First-principles data

According to r²SCAN, a monoclinic La2Mo2C3(010) slab [C2/m] (film 3.4 angstroms in thickness) has a theoretical VBM–CBM gap of 0.00 eV.